thallium gallium ditelluride (TlGaTe2) (space group I4/mcm), uniaxial strain ε = -3% along [001]; DFT-PBEsol; lowest optical phonon at the zone centre (negative if imaginary) 23.81 cm⁻¹
C15 HfV2 (space group Fd-3m); rVV10 (remark: doubtful: it includes the strain energy of another functional's geometry); energy of formation 0.04 eV per atom